{"compound": "V2Pd9Cu", "space_group": "P4/mmm", "method": "r2SCAN", "unscreened plasma frequency [eV]": 3.35, "root mean square (RMS) electron velocity on the Fermi surface [×10⁵ m/s]": 2.42, "ρ0λ product [×10⁻¹⁶ Ω m²]": 11.6, "lowest free-carrier plasma energy [eV]": 2.03, "ωp,max [eV]": 3.85, "ρ × λ (best axis) [×10⁻¹⁶ Ω m²]": 9.16}
{"compound": "Ba3Ca2(PO4)3F", "space_group": "P63/m", "method": "r2SCAN", "V/N [Å³/atom]": 14.9}